## rutile SnO₂, N_O–In_Sn complex, charge +3, spin 1/2, about C1 symmetry, nucleus: Sn with 6 O at 2.00 to 2.24 Å, 3.16 Å from the atom with the most spin
r2SCAN on HSE06 geometries results
remark: the isotropic part lacks core polarization
Fermi contact term of the ¹¹⁹Sn hyperfine interaction: -264 MHz
anisotropic ¹¹⁹Sn hyperfine coupling constant b (A∥ = a + 2b): -17.3 MHz

## wet-chemical oxidation of the Ge-H bond in GeH₂(GeH₃)-H (cluster model for Ge) with an aqueous H₂SO₅ solution, 3 further explicit waters, etchant at 1 mol/L, its parts already together, one-step oxidation
r2SCAN-D4/SMD//B3LYP-D4 results
remark: this method missed its lab check; the change with temperature is unreliable; B3LYP-D4 and ωB97M-V disagree, so the saddle may be misplaced; ωB97M-V's barriers for Ge and SiGe are far above those from measured etch rates
lg(k/s⁻¹) per bond from Eyring theory at 80 °C and c(preassociated etchant) = 1 mol/L: 2.5
lg(k/s⁻¹) per bond from Eyring theory at 130 °C and c(preassociated etchant) = 1 mol/L: 2.8

## CdTe (F-43m) with I on 3.12% of the Te sites (4.5×10²⁰ cm⁻³), periodic array of neutral dopants, at the undoped r2SCAN+rVV10 lattice, no spin-orbit coupling
TASK on r2SCAN geometries results
remark: the same calculation in HSE06 missed its lab check
Burstein–Moss shift ΔEBM (undoped host, rigid bands, same electron concentration): 0.989 eV
electron optical mass (pristine host, rigid-band model, same carrier concentration): 0.396 m_0
unscreened plasma energy of the undoped host in the rigid-band approximation at the same electron concentration: 1.25 eV

## NiSi (No. 62), N_Ni–O_Ni defect pair, with both N and O off-center,, MnP type structure, 96-site supercell, 2.45 Å apart, on lattice sites 2.65 Å apart, sharing 1 host neighbour, N beside 4 Si, O beside 3 Si
r2SCAN meta-GGA results
remark: not checked against measurements; may include binding to the vacancies beside the guests; the interaction reaches far, so further shells and periodic images may matter
Eb (positive if bound): 1.788 eV